Computed values

* InGaZnO₄ in the amorphous state, O atom (bonded to 1 In, 1 Ga and 1 Zn; 2.95 Å from the defect) at an O vacancy (charge +2; the missing O was bonded to 3 In and 1 Zn; nearest metals In at 2.1 Å, Zn at 2.2 Å, In at 2.4 Å, In at 2.9 Å and Ga at 3.0 Å): r2SCAN meta-GGA (remark: such values missed their lab check; a learned potential made the glass) electric quadrupole coupling constant C_Q of the O-17 nucleus 4.65 MHz, EFG tensor asymmetry 0.78